Computed values

Calculations on an O atom (neighbours Ga at 1.87 Å (which has 4 O), Ga at 1.87 Å (4 O), Ga at 1.88 Å (4 O)) in amorphous 1:3:2 indium-gallium-zinc oxide (quenched structure 4, no defects, broadening of 1 eV, energy axis shifted so the ZnO peak matches experiment) with LAK with a full core hole on r²SCAN geometries (remark: not checked against measurements; a learned potential made the glass) yield a peak cross-section of the O K-edge absorption (1st of 2 peaks) of 1.31 Mb and a peak cross-section of the O K-edge absorption (2nd of 2 peaks) of 1.14 Mb. Calculations on an O atom (neighbours In at 2.07 Å (which has 6 O), In at 2.09 Å (6 O), In at 2.11 Å (6 O)) in amorphous 2:1:1 indium-gallium-zinc oxide (quenched structure 3, no defects, broadening of 1 eV, energy axis shifted so the ZnO peak matches experiment) with r²SCAN with a full core hole (remark: not checked against measurements; a learned potential made the glass) yield a peak cross-section of the O K-edge absorption (1st of 3 peaks) of 0.95 Mb, a peak cross-section of the O K-edge absorption (2nd of 3 peaks) of 0.81 Mb and a peak cross-section of the O K-edge absorption (3rd of 3 peaks) of 0.77 Mb. Calculations on an O atom (neighbours Zn at 1.93 Å (which has 5 O), In at 2.10 Å (6 O), In at 2.16 Å (5 O), In at 2.21 Å (5 O)) in amorphous In-Ga-Zn oxide (In:Ga:Zn = 3:1:2) (defect-free, quenched sample 3, 1 eV broadening, energy scale calibrated to ZnO's measured peak) with r²SCAN with a full core hole (remark: not checked against measurements; a learned potential made the glass) yield a peak cross-section of the O K-edge absorption (1st of 4 peaks) of 0.98 Mb, a peak cross-section of the O K-edge absorption (2nd of 4 peaks) of 0.81 Mb, a peak cross-section of the O K-edge absorption (3rd of 4 peaks) of 0.62 Mb and a peak cross-section of the O K-edge absorption (4th of 4 peaks) of 0.49 Mb. With LAK with a full core hole on r²SCAN geometries, we obtain for an O atom (neighbours Ga at 1.86 Å (which has 4 O), Zn at 1.96 Å (4 O), In at 2.15 Å (5 O), Zn at 2.29 Å (4 O); 2.83 Å from the defect) at an O vacancy (charge +2; the missing O was bonded to 1 In, 1 Ga and 2 Zn; nearest metals In at 2.2 Å, Zn at 2.6 Å, Zn at 2.8 Å, Ga at 2.9 Å and Zn at 3.0 Å) in amorphous 5:1:6 indium-gallium-zinc oxide (1 eV line broadening, absolute energy scale set by the measured peak of ZnO) (remark: not checked against measurements; a learned potential made the glass; the structure isn't a minimum in HSE06) a peak cross-section of the O K-edge absorption (1st of 4 peaks) of 0.93 Mb, a peak cross-section of the O K-edge absorption (2nd of 4 peaks) of 0.99 Mb, a peak cross-section of the O K-edge absorption (3rd of 4 peaks) of 0.44 Mb and a peak cross-section of the O K-edge absorption (4th of 4 peaks) of 0.30 Mb. With r²SCAN with half a core hole, we obtain for an O atom (neighbours Ga at 1.86 Å (which has 4 O), Ga at 1.90 Å (4 O), Ga at 1.92 Å (4 O); 2.61 Å from the defect) at an O vacancy (charge 0; the missing O was bonded to 2 In and 1 Ga; nearest metals In at 1.6 Å, In at 1.8 Å, Ga at 2.2 Å, Ga at 3.6 Å and Ga at 3.7 Å) in a-In-Ga-O (cation ratio In:Ga = 1:1) (1 eV line broadening, absolute energy scale set by the measured peak of ZnO) (remark: not checked against measurements; a learned potential made the glass) a peak cross-section of the O K-edge absorption (1st of 2 peaks) of 1.44 Mb and a peak cross-section of the O K-edge absorption (2nd of 2 peaks) of 0.52 Mb. With r²SCAN with a full core hole, we obtain for an O atom (of a hydroxyl; neighbours Zn at 1.98 Å (which has 4 O), In at 2.06 Å (5 O); H at 0.985 Å; 0.99 Å from the defect) at interstitial H (charge +1; as a hydroxyl; nearest metals Zn at 2.3 Å, Ga at 2.5 Å, Zn at 2.5 Å, In at 2.6 Å and Zn at 2.9 Å) in amorphous 1:1:4 indium-gallium-zinc oxide (1 eV line broadening, absolute energy scale set by the measured peak of ZnO) (remark: not checked against measurements; a learned potential made the glass; includes a lasting rearrangement of the glass) a peak cross-section of the O K-edge absorption (1st of 2 peaks) of 0.90 Mb and a peak cross-section of the O K-edge absorption (2nd of 2 peaks) of 1.24 Mb. With LAK with a full core hole on r²SCAN geometries, we obtain for an O atom (neighbours Ga at 1.87 Å (which has 4 O), Ga at 1.89 Å (4 O), Ga at 1.90 Å (5 O); 2.65 Å from the defect) at an O vacancy (charge 0; the missing O was bonded to 3 Ga; nearest metals Ga at 1.5 Å, Ga at 1.6 Å, Ga at 2.5 Å, Ga at 3.3 Å and Ga at 3.3 Å) in Ga2O3 in the amorphous phase (1 eV line broadening, absolute energy scale set by the measured peak of ZnO) (remark: not checked against measurements; a learned potential made the glass) a peak cross-section of the O K-edge absorption (1st of 4 peaks) of 1.57 Mb, a peak cross-section of the O K-edge absorption (2nd of 4 peaks) of 0.70 Mb, a peak cross-section of the O K-edge absorption (3rd of 4 peaks) of 0.65 Mb and a peak cross-section of the O K-edge absorption (4th of 4 peaks) of 0.37 Mb. Calculations on an O atom (neighbours Ga at 1.82 Å (which has 4 O), Zn at 2.04 Å (5 O), In at 2.10 Å (5 O)) in InGaZnO4 in the amorphous phase (quenched structure 5, no defects, broadening of 1 eV, energy axis shifted so the ZnO peak matches experiment) with r²SCAN with a full core hole (remark: not checked against measurements; a learned potential made the glass) yield a peak cross-section of the O K-edge absorption (1st of 4 peaks) of 0.94 Mb, a peak cross-section of the O K-edge absorption (2nd of 4 peaks) of 0.93 Mb, a peak cross-section of the O K-edge absorption (3rd of 4 peaks) of 0.89 Mb and a peak cross-section of the O K-edge absorption (4th of 4 peaks) of 0.43 Mb. With r²SCAN with a full core hole, we obtain for an O atom (neighbours Ga at 1.83 Å (which has 4 O), In at 2.11 Å (5 O), In at 2.19 Å (6 O)) in a-In-Ga-O (cation ratio In:Ga = 3:1) (quenched structure 1, no defects, broadening of 1 eV, energy axis shifted so the ZnO peak matches experiment) (remark: not checked against measurements; a learned potential made the glass) a peak cross-section of the O K-edge absorption (1st of 2 peaks) of 1.22 Mb and a peak cross-section of the O K-edge absorption (2nd of 2 peaks) of 0.72 Mb. Calculations on an O atom (neighbours Ga at 1.85 Å (which has 4 O), Ga at 1.93 Å (5 O), In at 2.23 Å (5 O); 2.57 Å from the defect) at an O vacancy (charge 0; the missing O was bonded to 1 In, 1 Ga and 1 Zn; nearest metals Zn at 1.7 Å, In at 1.8 Å, Ga at 2.4 Å, Zn at 2.9 Å and In at 3.2 Å) in amorphous 2:1:2 indium-gallium-zinc oxide (1 eV line broadening, absolute energy scale set by the measured peak of ZnO) with r²SCAN with a full core hole (remark: not checked against measurements; a learned potential made the glass) yield a peak cross-section of the O K-edge absorption (1st of 4 peaks) of 1.22 Mb, a peak cross-section of the O K-edge absorption (2nd of 4 peaks) of 0.77 Mb, a peak cross-section of the O K-edge absorption (3rd of 4 peaks) of 0.56 Mb and a peak cross-section of the O K-edge absorption (4th of 4 peaks) of 0.49 Mb. With r²SCAN with a full core hole, we obtain for an O atom (neighbours Ga at 1.82 Å (which has 4 O), Zn at 1.95 Å (5 O), Zn at 2.00 Å (4 O)) in amorphous In-Ga-Zn oxide (In:Ga:Zn = 5:1:3) (defect-free, quenched sample 4, 1 eV broadening, energy scale calibrated to ZnO's measured peak) (remark: not checked against measurements; a learned potential made the glass) a peak cross-section of the O K-edge absorption (1st of 3 peaks) of 0.82 Mb, a peak cross-section of the O K-edge absorption (2nd of 3 peaks) of 1.05 Mb and a peak cross-section of the O K-edge absorption (3rd of 3 peaks) of 0.45 Mb. With LAK with a full core hole on r²SCAN geometries, we obtain for an O atom (neighbours Zn at 1.94 Å (which has 4 O), In at 2.13 Å (5 O), In at 2.27 Å (4 O), In at 2.38 Å (5 O); 3.78 Å from the defect) at an O vacancy (charge 0; the missing O was bonded to 2 In and 1 Ga; nearest metals In at 2.0 Å, In at 2.4 Å, Ga at 2.6 Å, Zn at 3.1 Å and In at 3.8 Å) in amorphous 1:1:2 indium-gallium-zinc oxide (1 eV line broadening, absolute energy scale set by the measured peak of ZnO) (remark: not checked against measurements; a learned potential made the glass) a peak cross-section of the O K-edge absorption (1st of 3 peaks) of 0.90 Mb, a peak cross-section of the O K-edge absorption (2nd of 3 peaks) of 0.68 Mb and a peak cross-section of the O K-edge absorption (3rd of 3 peaks) of 0.83 Mb. Calculations on an O atom (neighbours Ga at 1.86 Å (which has 4 O), Zn at 1.99 Å (4 O), In at 2.24 Å (5 O)) in amorphous 1:2:1 indium-gallium-zinc oxide (quenched structure 3, no defects, broadening of 1 eV, energy axis shifted so the ZnO peak matches experiment) with r²SCAN with half a core hole (remark: not checked against measurements; a learned potential made the glass) yield a peak cross-section of the O K-edge absorption (1st of 3 peaks) of 1.28 Mb, a peak cross-section of the O K-edge absorption (2nd of 3 peaks) of 1.02 Mb and a peak cross-section of the O K-edge absorption (3rd of 3 peaks) of 0.37 Mb. Calculations on an O atom (neighbours In at 2.08 Å (which has 5 O), In at 2.11 Å (6 O), In at 2.16 Å (5 O)) in amorphous 3:1:1 indium-gallium-zinc oxide (quenched structure 3, no defects, broadening of 1 eV, energy axis shifted so the ZnO peak matches experiment) with LAK with a full core hole on r²SCAN geometries (remark: not checked against measurements; a learned potential made the glass) yield a peak cross-section of the O K-edge absorption (1st of 3 peaks) of 0.95 Mb, a peak cross-section of the O K-edge absorption (2nd of 3 peaks) of 0.95 Mb and a peak cross-section of the O K-edge absorption (3rd of 3 peaks) of 0.36 Mb. With LAK with a full core hole on r²SCAN geometries, we obtain for an O atom (of a hydroxyl; neighbours In at 2.12 Å (which has 5 O), In at 2.21 Å (6 O), Zn at 2.36 Å (5 O); H at 0.984 Å; 0.98 Å from the defect) at interstitial H (charge +1; as a hydroxyl; nearest metals Ga at 2.5 Å, In at 2.5 Å, In at 2.5 Å, Zn at 2.7 Å and In at 3.3 Å) in amorphous 4:1:1 indium-gallium-zinc oxide (1 eV line broadening, absolute energy scale set by the measured peak of ZnO) (remark: not checked against measurements; a learned potential made the glass) a peak cross-section of the O K-edge absorption (1st of 3 peaks) of 0.95 Mb, a peak cross-section of the O K-edge absorption (2nd of 3 peaks) of 1.14 Mb and a peak cross-section of the O K-edge absorption (3rd of 3 peaks) of 0.63 Mb. With r²SCAN with half a core hole, we obtain for an O atom (neighbours Zn at 2.00 Å (which has 5 O), In at 2.10 Å (4 O), In at 2.30 Å (5 O), In at 2.31 Å (5 O); 2.6 Å from the defect) at an O vacancy (charge 0; the missing O was bonded to 1 In, 1 Ga and 1 Zn; nearest metals Ga at 1.6 Å, Zn at 1.7 Å, In at 2.3 Å, In at 3.0 Å and Zn at 3.1 Å) in amorphous 4:2:3 indium-gallium-zinc oxide (1 eV line broadening, absolute energy scale set by the measured peak of ZnO) (remark: not checked against measurements; a learned potential made the glass) a peak cross-section of the O K-edge absorption (1st of 4 peaks) of 1.40 Mb, a peak cross-section of the O K-edge absorption (2nd of 4 peaks) of 0.91 Mb, a peak cross-section of the O K-edge absorption (3rd of 4 peaks) of 0.53 Mb and a peak cross-section of the O K-edge absorption (4th of 4 peaks) of 0.46 Mb. With LAK with a full core hole on r²SCAN geometries, we obtain for an O atom (of a hydroxyl; neighbours In at 2.15 Å (which has 6 O), In at 2.16 Å (5 O), In at 2.64 Å (6 O); H at 0.970 Å; 0.97 Å from the defect) at interstitial H (charge +1; as a hydroxyl; nearest metals In at 2.5 Å, In at 2.6 Å, In at 2.9 Å, In at 3.2 Å and Zn at 3.2 Å) in a-In-Zn-O (cation ratio In:Zn = 1:1) (1 eV line broadening, absolute energy scale set by the measured peak of ZnO) (remark: not checked against measurements; a learned potential made the glass; includes a lasting rearrangement of the glass) a peak cross-section of the O K-edge absorption (1st of 2 peaks) of 1.72 Mb and a peak cross-section of the O K-edge absorption (2nd of 2 peaks) of 0.68 Mb. Calculations on the mean spectrum of 8 random O atoms in amorphous In-Zn oxide (In:Zn = 1:3) (defect-free, quenched sample 1, 1 eV broadening, energy scale calibrated to ZnO's measured peak) with r²SCAN with a full core hole (remark: not checked against measurements; a learned potential made the glass) yield a peak cross-section of the O K-edge absorption (the only peak) of 0.91 Mb. Calculations on an O atom (neighbours Zn at 1.89 Å (which has 4 O), In at 2.05 Å (6 O), In at 2.12 Å (6 O)) in amorphous 2:2:1 indium-gallium-zinc oxide (quenched structure 3, no defects, broadening of 1 eV, energy axis shifted so the ZnO peak matches experiment) with r²SCAN with a full core hole (remark: not checked against measurements; a learned potential made the glass) yield a peak cross-section of the O K-edge absorption (1st of 3 peaks) of 1.06 Mb, a peak cross-section of the O K-edge absorption (2nd of 3 peaks) of 0.72 Mb and a peak cross-section of the O K-edge absorption (3rd of 3 peaks) of 0.52 Mb. With r²SCAN with a full core hole, we obtain for an O atom (neighbours In at 2.13 Å (which has 5 O), In at 2.14 Å (5 O), In at 2.16 Å (5 O), In at 2.22 Å (6 O)) in amorphous 10:1:1 indium-gallium-zinc oxide (quenched sample #3, defects: none, rearranged to lower energy, broadening: 1 eV, energy calibration: measured ZnO peak) (remark: not checked against measurements; a learned potential made the glass) a peak cross-section of the O K-edge absorption (1st of 4 peaks) of 0.99 Mb, a peak cross-section of the O K-edge absorption (2nd of 4 peaks) of 0.68 Mb, a peak cross-section of the O K-edge absorption (3rd of 4 peaks) of 0.65 Mb and a peak cross-section of the O K-edge absorption (4th of 4 peaks) of 0.44 Mb. Calculations on an O atom (neighbours Ga at 1.82 Å (which has 4 O), Zn at 1.95 Å (4 O), Zn at 1.99 Å (4 O); 2.77 Å from the defect) at an O vacancy (charge +2; the missing O was bonded to 1 In, 2 Ga and 1 Zn; nearest metals Zn at 2.3 Å, In at 2.6 Å, Ga at 2.8 Å, Ga at 2.9 Å and Ga at 3.1 Å) in amorphous 1:3:6 indium-gallium-zinc oxide (1 eV line broadening, absolute energy scale set by the measured peak of ZnO) with r²SCAN with a full core hole (remark: not checked against measurements; a learned potential made the glass) yield a peak cross-section of the O K-edge absorption (1st of 2 peaks) of 1.13 Mb and a peak cross-section of the O K-edge absorption (2nd of 2 peaks) of 0.40 Mb.